First-principles data

[PET-OMat-S (machine-learned potential)] FePt₄Pd₄ (I4/mmm), (110) surface, 17.4 Å slab: surface energy γ = 1.62 J/m2